Computed values

According to CHGNet 0.3.0+D3(BJ) (machine-learned potential), CrF2 (P21/c, #14) ((100) biaxial strain, ε_∥ = +2.4%, ε_⊥ = 0) (remark: without LO-TO splitting) has a maximum zone-center phonon frequency (no LO-TO splitting) of 386 cm^-1.
According to MACE-MPA-0 (machine-learned potential), Ba3SrSn4O12 (Pmm2, #25) (under uniaxial strain of +1.2% in the [100] direction) has an E_strain of 1.300 meV atom⁻¹ and a uniaxial tensile stress (negative in compression) of 2.395 GPa.